Computed values

When RbScSe₂ (R3m) is calculated with PET-OMAD-S (machine-learned potential), the atomic volume is 26.7 Å^3/atom.